HSE06 gives RaMn$_{2}$As$_{2}$ [I4/mmm] a calculated least direct gap of 1.39 eV. HSE06 predicts that Sn4OF6 [P212121] has a calculated least direct gap of 4.55 eV, a calculated band gap with spin-orbit coupling of 4.14 eV, a density of 4.30 g/cm³ and an energy above competing phases of -8 meV/atom.